formula & system & method & remark & result \\
\hline
thermal ALD process for WSi$_2$ with WCl$_5$ as the first precursor and SiH$_2$I$_2$ as the second reactant on Si-terminated tetragonal WSi$_2$(112) & doses: 10 Pa for 2 s then 100 Pa for 10 s, with 5 s purges & a mean-field microkinetic model on rev-vdW-DF2 (worse than guessing on published processes) & this model missed its lab check; some by-products' volatility is assumed; saturation is unsure, as dense layers rebuild the surface; no growth of WSi2, with solid WCl3 favoured; that may be false, as this functional puts deposition too far uphill & net GPC (Si, 200 °C) 0.00 atoms/nm²; net GPC (W, 200 °C) 0.00 atoms/nm² \\
thermal ALD of TiSi2 on Si-terminated C54-TiSi2(111) from TiCpCl3, then SiH3CH3 & doses: 10 Pa for 2 s then 100 Pa for 10 s, with 5 s purges & a mean-field microkinetic model on r2SCAN+rVV10//rev-vdW-DF2 (worse than guessing on published processes) & this model missed its lab check; the model has no sink for the precursor's carbon, so any that stays limits growth; saturation is unsure, as dense layers rebuild the surface; no growth of TiSi2, with solid SiC favoured; that may be false, as this functional puts deposition too far uphill & net GPC (Si, 100 °C) 0.00 atoms/nm²; net GPC (Ti, 100 °C) 0.00 atoms/nm²; net GPC (Si, 300 °C) 0.00 atoms/nm²; net GPC (Ti, 300 °C) 0.00 atoms/nm² \\